According to r2SCAN, La₅YSb₆ in No. 12 has a density of states within about 0.4 eV of the Fermi energy of 0.119 states/eV per atom.
At the rMS-RPBEl level, TaNbAsO7F in Amm2 shows a density of states within about 0.4 eV of the Fermi energy of 0.178 states/eV per atom.
According to PBEsol, MoPtGe in No. 62 has a density of states within about 0.4 eV of the Fermi energy of 0.742 states/eV per atom, a Hill shear modulus of 76.77 GPa, a modulus of elasticity (Hill average) of 207.5 GPa, a Hill-averaged Poisson ratio of 0.352, a longitudinal sound velocity vl (polycrystalline) of 4.997 km s⁻¹ and an aggregate shear-wave velocity VS of 2.390 km s⁻¹.
At the SOGGA level, Sn₂V₂SSe₇ in No. 156 shows a density of states within about 0.4 eV of the Fermi energy of 0.581 states/eV per atom, a spin polarization ratio near the Fermi energy of -1.86 % and a maximum local spin moment of 0.817 μB.
According to r2SCAN, VTeS in No. 10 (ferromagnetic (001) planes stacked antiferromagnetically) has a density of states within about 0.4 eV of the Fermi energy of 0.508 states/eV per atom and a maximum local spin moment of 1.440 μB.
According to TM, LiTiPtGa in No. 215 has a density of states within about 0.4 eV of the Fermi energy of 0.400 states/eV per atom and a total-energy difference E − E(ordered F4̄3m) of 227.5 meV per atom.
According to r2SCAN, Ag3BiO4 in P1 has a density of states within about 0.4 eV of the Fermi energy of 0.454 states/eV per atom.
Measurements on unstrained CrSb2 (phase not stated) find an ordered moment of 1.94 μB (for Cr, 4 K, neutron diffraction). At the PBEsol level, CrSb₂ in No. 34 (+2% [100] uniaxial strain, lateral dimensions fixed) shows a density of states within about 0.4 eV of the Fermi energy of 0.425 states/eV per atom, a maximum local spin moment of 2.544 μB, an E_strain of 4.057 meV per atom and a uniaxial stress (+ tensile, − compressive) of 2.926 GPa.
According to PBEsol, Ge₇Si₆C in No. 160 (at 12 gigapascals) has a density of states within about 0.4 eV of the Fermi energy of 0.101 states/eV per atom.
At the HSE06 level, Rh₅NiAl₆ in No. 65 shows a density of states within about 0.4 eV of the Fermi energy of 0.274 states/eV per atom.
According to LDA (VWN), PtNi in No. 166 (non-spin-polarized) has a density of states within about 0.4 eV of the Fermi energy of 1.962 states/eV per atom.
According to WC, Cu₂CdGeS₂Te₂ in No. 40 (biaxially strained by +2.4% in the (100) plane) has a density of states within about 0.4 eV of the Fermi energy of 0.189 states/eV per atom.
According to PBEsol+SOC, FePdPt₂Ni₄ in No. 115 (at 12 gigapascals) has a density of states within about 0.4 eV of the Fermi energy of 1.211 states/eV per atom, a maximum local spin moment of 2.791 μB and a magnitude of the largest atomic orbital magnetic moment of 0.071 μB.
At the PBEsol level, VMoP₂ in No. 187 shows a density of states within about 0.4 eV of the Fermi energy of 0.519 states/eV per atom, a largest normal-mode wavenumber at the simulation cell's Brillouin-zone center of 454.0 cm^-1 and a total-energy difference E − E(ordered P63/mmc) of 34.27 meV per atom.
According to GFN1-xTB (tight binding), NbMoWReSe₈ in No. 25 has a density of states within about 0.4 eV of the Fermi energy of 0.476 states/eV per atom.
At the r2SCAN level, ordered Ta₀.₂₅Nb₀.₇₅Fe₂ in No. 160 (FM) shows a density of states within about 0.4 eV of the Fermi energy of 0.955 states/eV per atom, a spin polarization ratio near the Fermi energy of 30.90 % and a maximum local spin moment of 2.508 μB.
According to r2SCAN+rVV10, Co₆HfZrTiSi₆ in No. 42 has a density of states within about 0.4 eV of the Fermi energy of 0.503 states/eV per atom.
At the PBEsol level, spinel ZnTi₂O₄ (biaxially strained by -1% in the (111) plane) shows a density of states within about 0.4 eV of the Fermi energy of 0.545 states/eV per atom, an E_strain of 1.622 meV per atom and a ⟨σ∥⟩ (tension positive) of -2.331 GPa.
At the r2SCAN level, Mg₂ScNi₉ in No. 166 (biaxially strained by +1% in the (0001) plane) shows a density of states within about 0.4 eV of the Fermi energy of 0.894 states/eV per atom, a spin polarization ratio near the Fermi energy of -38.88 %, a maximum local spin moment of 0.385 μB, an E_strain of 2.250 meV per atom and a ⟨σ∥⟩ (tension positive) of 2.937 GPa.
According to HSE06, HfCo₄Ge₆ in No. 121 (remark: doubtful: the average over energy may be far from the value at the Fermi level itself, and can even change the other way) has a density of states within about 0.4 eV of the Fermi energy of 0.350 states/eV per atom.
At the r2SCAN+SOC level, Nb₆Cr₅Ni in No. 71 (-2.4% [001] uniaxial strain) shows a density of states within about 0.4 eV of the Fermi energy of 0.901 states/eV per atom.
According to r2SCAN, Ti₂TaSn in No. 131 has a density of states within about 0.4 eV of the Fermi energy of 1.326 states/eV per atom.
At the optPBE-vdW level, Sr₈AgN₄ in No. 166 shows a density of states within about 0.4 eV of the Fermi energy of 0.274 states/eV per atom.
According to TM, Fe₇Pd₉ in No. 139 (biaxially strained by +1% in the (110) plane) (remark: not the ground state) has a density of states within about 0.4 eV of the Fermi energy of 0.956 states/eV per atom, a spin polarization ratio near the Fermi energy of -5.87 % and a maximum local spin moment of 2.972 μB.
According to vdW-DF3-opt1, HfZr4Se5Te5 in P3m1 (+3% uniaxial strain along [1-100]) has a density of states within about 0.4 eV of the Fermi energy of 0.288 states/eV per atom.
At the r2SCAN level, FeRu₃ in No. 139 shows a density of states within about 0.4 eV of the Fermi energy of 1.040 states/eV per atom, a maximum local spin moment of 2.929 μB and an orbital part of the moment on the most strongly magnetic element of 0.048 μB.
According to LDA, ordered HfS₁.₂Te₀.₈ in No. 156 (biaxially strained by +2.25% in the (0001) plane) has a density of states within about 0.4 eV of the Fermi energy of 0.267 states/eV per atom.
At the HSE06 level, CoPd₂ in No. 63 (udud magnetic order) shows a density of states within about 0.4 eV of the Fermi energy of 0.293 states/eV per atom and a maximum local spin moment of 2.557 μB.
According to optB86b-vdW, Cr₅B₃ in No. 140 (+1.5% (001) biaxial strain, out-of-plane dimension fixed) has a density of states within about 0.4 eV of the Fermi energy of 0.861 states/eV per atom.
According to HSE06, KIrAu₃C₆N₆ in No. 149 has a density of states within about 0.4 eV of the Fermi energy of 0.142 states/eV per atom.
According to LDA, Cu₃AsS₄ in No. 7 has a density of states within about 0.4 eV of the Fermi energy of 0.616 states/eV per atom.
At the r2SCAN level, Hf3ZrSb2As2 in P-3m1 (+3% biaxial strain in the (10-10) plane, other dimensions held) (remark: doubtful: the average over energy may be far from the value at the Fermi level itself, and can even change the other way) shows a density of states within about 0.4 eV of the Fermi energy of 0.301 states/eV per atom.